Simulation summary

crystal; symmetry; theory; shear elastic modulus [GPa]; E [GPa]
orthorhombic CuFeO(PO4); Pnma, orthorhombic; r²SCAN+U; 58; 153